formula	space group	case	method	remark	result
gaseous MoO(NH2NH)(OH)F2	-	-	ωB97X-D3(BJ)	-	dipole moment 5.82 D
surface decomposition of AlCl3I* to AlCl3* + I* on the Al termination of Al3Ta(110)	-	-	harmonic transition-state theory on RPBE//rev-vdW-DF2	-	log10 of the forward rate constant in s⁻¹ (200 °C) 5.3; log10 of the forward rate constant in s⁻¹ (300 °C) 6.6; log10 of the forward rate constant in s⁻¹ (400 °C) 7.4; log10 of the backward rate constant in s⁻¹ (300 °C, per site at unit coverages) -0.6
acid dissociation [Ir(OH)2(H2O)4]²⁺ ⇌ [Ir(OH)3(H2O)3]⁺ + H⁺ in water	-	-	PBE0-D3(BJ)/SMD//B3LYP-D4 with no outer waters and a literature proton hydration energy	the same calculation in ωB97M-V/SMD missed its lab check; the method's mean absolute error on like measurements is 4.1 log units	pKa at 25 °C -1.6
Cu2O(100) with 5.6 bridging OH per nm² (a model of copper's native oxide)	-	reaction C6H11O* + H2O → C6H12O + OH* at a full inhibitor layer of 3-hexyne (bound by hexyne + H* → C6H11*; 2.8 per nm²), 1.43 nm² cell, gas at 10 Pa	transition-state theory on r²SCAN+rVV10	this method missed its lab check on layers' densities and losses; the adsorbed and transition states count from slightly different forms of the surface; the reference surface relaxed to a lower form	log10 of the net rate per site in s⁻¹, ignoring competing reactions (150 °C) -3.3; log10 of the net rate per site in s⁻¹, ignoring competing reactions (250 °C) -2.5; log10 of the net rate per site in s⁻¹, ignoring competing reactions (350 °C) -2.0; log10 of the net rate per site in s⁻¹, ignoring competing reactions (450 °C) -1.7
magnesium and hafnium co-doped GaN, rocksalt phase, at 12.5% and 12.5% of the cation sites, respectively	-	unstressed, disorder represented by a single Ga36Mg6Hf6N48 quasirandom cell	r²SCAN+rVV10	not checked against measurements	lattice constant a 4.280 Å
O-covered Mo(110) (0.50 ML, threefold sites, 2×1)	-	Cl atom (in Cl2HSi; bonded to Si; one of 2 alike) of reacted SiHCl3 (split into Cl2HSi (on O) and Cl (on Mo)), 0.89 nm⁻² coverage	RPBE ΔSCF on r²SCAN+rVV10 geometries	its lab check passed, but had no case like this; other products may be lower	core-level Cl 2p3/2 binding energy (from the Fermi level, calibrated to one measured line) 200.25 eV
the reaction CH2CHC(CCH)CHC* → CHCHC(CCH)CHC* + H* on Ru(10-15)	-	-	rev-vdW-DF2	not checked against measurements	reaction energy (each species adsorbed separately) -0.05 eV
a-InGaZnO4 cooled at a rate of 3 × 10¹² K/s	-	O atom (bonded to 1 In and 2 Ga at 1.87 to 2.23 Å), non-defective cell, melt-quench realization 7	r²SCAN with semicore states	such values missed their lab check; a learned potential made the glass	quadrupole coupling C_Q of ¹⁷O 6.29 MHz
non-crystalline SiO2 carrying 4.1 Si-CH3 terminations per nm² of surface	-	F atom (in BF2; bonded to B; one of 2 alike) of reacted BF3 (split into CH3BF2 (with CH3 from the slab, with no bond to the surface) and F (on Si)), 0.69 nm⁻² coverage	r²SCAN ΔSCF on r²SCAN+rVV10 geometries	its lab check passed, but had no case like this; one small patch, and a learned potential made the glass; other products may be lower	core-level F 1s binding energy (from the vacuum level of the adsorbate-free surface, calibrated to one measured line) 691.90 eV
tausonite (TiSrO3)	-	substitutional Ge impurity at the Sr site (GeSr)	HSE06	-	distance from the Ge atom to its nearest neighbour, O (charge +2) 1.83 Å; displacement of the Ge atom from the lattice site (charge +2) 1.20 Å; distance from the Ge atom to its nearest neighbour, O (charge 0) 1.99 Å; displacement of the Ge atom from the lattice site (charge 0) 0.76 Å
amorphous 3:2:1 indium-gallium-zinc oxide	-	O atom (neighbours Ga at 1.80 Å (which has 3 O), In at 2.13 Å (6 O), In at 2.61 Å (6 O); 3.09 Å from the defect) at an O vacancy (charge +1; the missing O was bonded to 2 In and 2 Ga; nearest metals Ga at 1.8 Å, Ga at 1.9 Å, In at 2.2 Å, In at 2.4 Å and Ga at 3.5 Å)	HSE06 on r²SCAN geometries	a learned potential made the glass; this form is never the stable one in HSE06	net s spin on the atom (in its PAW sphere) 0.006 electrons; net p spin on the atom (in its PAW sphere) 0.067 electrons
aqueous conversion of [Ca(C2O4)(H2O)6] (dodecahedral, singlet, ligand bound by 2 carboxyl O) to [Ca(C2O4)(H2O)5] (pentagonal bipyramidal, singlet, ligand bound by 2 carboxyl O)	-	balanced by liquid water; ligand, in any protonation state: oxalate	r²SCAN-D4/SMD//B3LYP-D4 with no outer waters	not checked against measurements	standard Gibbs energy change at 25 °C -6.7 kJ/mol
wurtzite GaN	-	substitutional Pt impurity at the Ga site (PtGa), spin magnetic moments of 2 and 1 μB in charge states -1 and -2, respectively	HSE06	-	mass-weighted displacement ΔQ between the charge states (-1/-2) 5.00 amu^½ Å; largest displacement of an atom between the charge states (-1/-2) 0.34 Å
third intermediate in the aqueous cleavage of the Sn-O bond of Sn(OH)3-OSn(OH)3 (a cluster model of SnO2) by oxalic acid	-	3 further explicit waters, etchant at 1 mol/L, a path on which the metal first binds the new group; at this point: with the bond whole and a new group other than water on the metal	ωB97M-V/SMD//B3LYP-D4	-	Sn-O Wiberg bond order (bond to the leaving group) 0.38; intrinsic atomic orbital charge on the central Sn 1.97 e; intrinsic atomic orbital charge on the leaving O -0.84 e
single Ir adatom at an A-type step on Ir(111) with 50% Sn in the edge row, at every other site	-	-	transition-state theory on r²SCAN+rVV10	this method missed its lab check on barriers; the adatom is metastable, as it's lower once it enters or rearranges the surface; the added element's arrangement is assumed; the prefactor is assumed, and may be tenfold off; only a scale, as the barrier is under 3 kT	rate per path of descending the step by exchange (25 °C) 1.3e+11 s⁻¹; rate per path of descending the step by exchange (100 °C) 2.3e+11 s⁻¹; rate per path of descending the step by exchange (250 °C) 4.4e+11 s⁻¹; rate per path of descending the step by exchange (400 °C) 6.4e+11 s⁻¹
substitutional Y on the Hf site with a paired O vacancy at the 180° domain boundary on the (010) plane in polar Pca2₁ Hf0.5Zr0.5O2	-	tetragonal pattern preserved, polar layers aligned, layered cation ordering along c, charge state +1, defect at (0, 0, 0) and (-0.25, -0.25, 0.25) in the nonpolar parent cell, 3-fold coordinated O site, one defect per 53 Å² of wall area	PBEsol on r²SCAN+rVV10 geometries	not checked against measurements; uncorrected for its images' field, which can attract the wall	size of its energy difference between the two domains 0.062 eV
isolated neutral Ca–Nb diatomic system	-	lowest electronic state found, relative to the separated-atom limit	scalar-relativistic Hartree-Fock	not checked against measurements	interaction energy (1.2 Å apart) 60.15 eV; interaction energy (1.3 Å apart) 41.40 eV; interaction energy (1.4 Å apart) 28.57 eV; interaction energy (1.5 Å apart) 19.86 eV; interaction energy (1.6 Å apart) 13.96 eV; interaction energy (1.8 Å apart) 7.200 eV
AlN(0001) with 3/4 ML NH2 and 1/4 ML NH3 on the top-layer Al atoms	-	3-hexyne adsorbed, 1.00 nm² supercell, gas pressure 10 Pa	transition-state theory on HSE06-D3(BJ)//r²SCAN+rVV10	not checked against measurements; the polar slab has an unscreened field	log10 of the equilibrium fractional coverage by the intact molecule, ignoring reactions (250 °C) -8.1
B in place of one Rh atom 3.7 Å below the Rh(100) surface	-	B relaxes off the site	rev-vdW-DF2	this method missed its lab check on pure metals	substitution energy (B taken from gaseous BH3 minus 3/2 H2, Rh returned to solid Rh) 0.21 eV
wurtzite GaN with Ca on 16.7% of the cation sites and Si on 16.7% of the cation sites	-	(0001) film at +2% biaxial strain, one quasi-random Ga32Ca8Si8N48 cell	r2SCAN	not checked against measurements	static permittivity perpendicular to c (at fixed strain) 11.61; static permittivity along c (at fixed strain) 12.04
gaseous Hf(NMe2)3	-	name: tris(dimethylamido)hafnium	ωB97X-D3(BJ)	-	Hf-N distance (center to ligand) 2.035 Å; N-Hf-N angle 117 degrees
PdP3	Im-3, no. 204	r2SCAN-optimized geometry	PBEsol	-	mean Fermi velocity 3.07 ×10⁵ m/s
clean Si(001)-(2×1) with a top layer of Ge	-	reaction Al (adatom) + Ge (top layer) → Al (top layer) + Ge (adatom) (incorporation of an adatom), periodic surface cell, 2.36 nm²	r²SCAN+rVV10	-	mean length of the Al atom's bonds to the host (in the top layer) 2.43 Å
gaseous CHF3	-	name: trifluoromethane	CCSD(T)//ωB97X-D3(BJ)	-	vertical ionization energy 14.98 eV; adiabatic ionization energy 13.70 eV
amorphous In-Zn-O with In:Zn = 1:1	-	O atom (bonded to 3 In and 2 Zn; to 2 In and 2 Zn without the defect; 3.83 Å from the defect) at an O vacancy (charge +2; the missing O was bonded to 3 In and 1 Zn; nearest metals Zn at 2.1 Å, In at 2.2 Å, In at 2.5 Å, In at 2.7 Å and Zn at 3.4 Å)	r2SCAN	such values missed their lab check; a learned potential made the glass	quadrupole coupling C_Q of ¹⁷O -2.59 MHz; field-gradient asymmetry η 0.55
gas-phase reaction Se(SiMe3)2 + NH3 → Se(SiMe3)(NH2) + SiHMe3	-	-	ωB97M(2)//PBE0-D3(BJ)	not checked against measurements; a lower saddle may have been missed; the barrier from the reactants' complex may be much higher	activation enthalpy at 298 K (one step, from separated reactants) 401.2 kJ/mol
gaseous GeCl3(OSiMe3)	-	-	PBE0-D3(BJ)	-	shortest Ge-Cl distance (centre to ligand) 2.112 Å; longest Ge-Cl distance (centre to ligand) 2.127 Å; Ge-O distance (centre to ligand) 1.716 Å; intrinsic atomic orbital charge on the central Ge 1.21 e; Bader charge on the central Ge 2.15 e
gas-phase reaction Ta(NEt2)5 → Ta(NHEt)(NEt2)4 + C2H4	-	-	PBE0-D3(BJ)	not checked against measurements	reaction enthalpy at 298 K 74.6 kJ/mol; reaction entropy at 298 K and 1 bar 186 J/(mol K)
Cu	Fm-3m, no. 225	atomic S adsorbate on the (100)-oriented surface, unreconstructed vicinal (9 -1 1) surface, steps along [011], terrace width 11.4 Å, one S per 7.6 Å of step length, S at a step site, bound to 2 step-edge and 1 step-foot Cu atoms	PBEsol	-	height above the unrelaxed step edge 0.44 Å; offset from the unrelaxed step edge towards the lower terrace 1.67 Å; shortest S-Cu distance 2.20 Å
zinc-blende GaAs	-	Br on As's site, charge +2, no free-carrier scattering, 1e20 defects/cm³	r²SCAN + T-matrix and Boltzmann transport	this method missed its lab check on dopants that give free carriers	mean phonon-defect scattering rate from the mass change alone (0.5 THz) 5.6e-05 ns⁻¹; mean phonon-defect scattering rate from the mass change alone (1 THz) 0.0011 ns⁻¹; mean phonon-defect scattering rate from the mass change alone (1.5 THz) 0.0080 ns⁻¹; mean phonon-defect scattering rate from the mass change alone (2 THz) 0.058 ns⁻¹; mean phonon-defect scattering rate from the mass change alone (3 THz) 0.094 ns⁻¹; mean phonon-defect scattering rate from the mass change alone (4 THz) 0.036 ns⁻¹
amorphous In-Zn oxide (In:Zn = 1:2)	-	Zn atom (neighbours O at 1.95, 2.00 and 2.06 Å; H at 1.60 Å; nearest metal Zn at 2.71 Å; 1.6 Å from the defect) at an O vacancy holding one H (charge -1; as H on metal; the missing O was bonded to 1 In and 3 Zn; nearest metals In at 1.9 Å, Zn at 1.9 Å, Zn at 2.3 Å, Zn at 2.4 Å and Zn at 3.6 Å)	r2SCAN	not checked against measurements; a learned potential made the glass; it may ionize in a larger cell; metals trap two of the electrons, and in HSE06 such forms are almost never as stable as charge +1; without the cell's charged background, about 0.2 eV higher per unit of positive charge; with the core hole its sign may differ	initial-state Zn 1s binding-energy shift (relative to its element's mean in the defect-free film) 0.59 eV; initial-state Zn 1s binding-energy shift (relative to the same atom without the defect) 0.47 eV
Ge-I	-	H at an interstitial site (H_{i}), total magnetization (μB): 1 for q = 0, 0 for q = -1, metastable minimum for q = 0	HISS	one charge is never the lowest (negative U); from an extrapolated curve; such barriers missed their lab check, and real ones can be far lower	classical capture barrier from the configuration-coordinate curves (electron capture at charge 0) 0.31 eV; classical capture barrier from the configuration-coordinate curves (hole capture at charge -1) 0.02 eV